Calculated properties

PdAu3Cu4Sn4 (space group I4mm) by DFT-PBEsol -> energy of mixing ΔE_mix (reference states: PdCuSn and AuCuSn, both in space group P4/nmm) 1.408 meV per atom